Simulation summary

Calculations on the titanium nitride (001)/brookite-type titanium dioxide (110) interface with r²SCAN+rVV10 with HSE06 band edges yield an n-SBH of 0.35 eV.
With r²SCAN with HSE06 band edges, we obtain for a film of Mg2La on Cd2SeTe(001) (remark: this method failed its lab check) an n-SBH of -0.14 eV and a p-SBH of 1.23 eV.